DFT results

r²SCAN+rVV10 run on Zn2SiSe4 (I-4), (001)-oriented surface finished: surface energy per unit area = 0.63 J/m²
r²SCAN, quasi-harmonic to first order run on TbReCo (Cmcm) finished: average linear CTE at 300 K (r2SCAN) = 8.3 ppm/K, mean αL (r²SCAN, 300–1000 K) = 8.6 ppm/K, mode-averaged Grüneisen parameter at 300 K calculated with the r²SCAN functional = 1.49, αV BT (300 K, r²SCAN) = 3.50 MPa/K
r2SCAN run on Ra2SiSb4 (I-42d) finished: ΔHf = -0.64 eV per atom
HSE06 run on ordered ZnSe0.25S0.75 (Amm2) finished: theoretical minimum vertical gap between the valence and conduction bands = 3.10 eV, theoretical E_gap with SO coupling = 3.03 eV
r²SCAN+rVV10 run on Ag3Au3Ta2Te8 (R3m), (10-14)-oriented surface finished: surface energy per unit area = 0.53 J/m²
an independent-particle absorption spectrum (r²SCAN, shifted to G0W0's gap) run on Ta2O3Cl3 (Amm2), gap: G0W0, wavelength: 419, thickness: 500 finished: theoretical offset of the absorption edge above Eg = 0.69 eV, refractive index at 419 nm = 2.01, birefringence at 419 nm = 0.280
isotropic Eliashberg theory in r²SCAN run on Ti2NbO (P21), spin-orbit: if heavy finished: superconducting critical temperature Tc from the isotropic Eliashberg equations = 0.6 K
HSE06 run on TlBiHf2(BO3)4 (R-3) finished: theoretical VBM–CBM gap = 4.90 eV
r²SCAN+D4 run on tungstenite (tungsten disulfide) (P63/mmc) finished: ΔHf = -0.92 eV per atom; vs lab value: formation enthalpy -259.4 kJ/mol, or -0.8962 eV/atom (hexagonal, 298 K)
Boltzmann equation in r²SCAN, with Na's mass set to 7 run on Na2Ga3N3H2 (R3m), temperature: 300, mass of: Na, mass: 7.0 finished: Tr(κph)/3 at T = 300 K from the phonon Boltzmann equation at the r2SCAN level, with one atomic species assigned a different mass = 31.80 W/mK, lattice thermal conductivity along the most conductive direction at 300 K (BTE, r2SCAN, atomic mass of one element changed) = 46.00 W/mK, lowest directional κL at 300 K (r2SCAN, phonon BTE, mass of one element altered) = 3.39 W/mK, r2SCAN-BTE phonon thermal conductivity anisotropy factor (highest/lowest direction) at 300 K after changing the atomic mass of one element = 13.57, direction-averaged κL at 300 K without isotope scattering (r2SCAN phonon BTE, modified atomic mass for one element) = 33.36 W/mK, mean phonon Γ/ω at 300 K (r2SCAN BTE, atomic mass of one species altered) = 0.85 %
r2SCAN run on La3Ni2B2N3 (I4/mmm), (110)-oriented surface, no spin finished: workfunction = 2.51 eV
phonons at Γ and the response to a field (r²SCAN+U+rVV10) run on O1-nickel dioxide (P-3m1) finished: static dielectric constant εs (AMSET input) = 12.8, effective polar-mode energy Epo = 86 meV
r2SCAN run on HfZnAl2 (P4/mmm) finished: cell volume per atom = 16.3 Å³/atom
r2SCAN run on MoCoB (Pnma) finished: calculated density = 9.11 g/cc, energy relative to competing phases = 5 meV/atom, cohesive energy = 5.90 eV per atom, DOS at the Fermi level = 0.26 per eV per atom
r2SCAN run on Sc6RuN4 (I4/mmm) finished: cell volume per atom = 13.4 Å³/atom
r²SCAN+rVV10 run on CaY3Te4 (Pm-3m) finished: net magnetization = 0.00 μB/atom
r²SCAN+rVV10 run on Y9Bi2Te8 (R-3m), (0001)-oriented surface finished: surface energy per unit area = 0.13 J/m²
r2SCAN run on BaBi6O (P-3m1) finished: net magnetization = 0.00 μB/atom
G0W0 from PBEsol run on Mn3Fe4Co8Ni (Pm-3m), start: PBEsol finished: electron lifetime at 2 eV (G0W0 on PBEsol) = 3.8 fs, electron λ_inel (2 eV, G₀W₀ on PBEsol) = 1.0 nm, inelastic lifetime τ of 2 eV holes from PBEsol-based G0W0 = 3.6 fs, PBEsol+G₀W₀ inelastic mean free path (IMFP) of 2 eV holes = 0.5 nm, electron λ_inel (5 eV, G₀W₀ on PBEsol) = 1.1 nm, IMFP of majority-spin electrons relative to minority-spin electrons at 2 eV (single-shot GW, PBEsol orbitals) = 27.9
PBEsol run on Hf4CN3 (P4/mmm) finished: elastic shear modulus = 182 GPa, E-modulus = 447 GPa
r2SCAN run on Cs3SbF6 (P21) finished: net magnetization = 0.00 μB/atom
r²SCAN+U run on CrB4O6N (F-43m) finished: calculated density = 3.61 g/cc, energy relative to competing phases = 20 meV/atom
r2SCAN run on WMo3N6 (P63/mcm) finished: elastic shear modulus = 199 GPa, E-modulus = 479 GPa
r2SCAN run on LiBe2BO4 (Pc) finished: cell volume per atom = 7.0 Å³/atom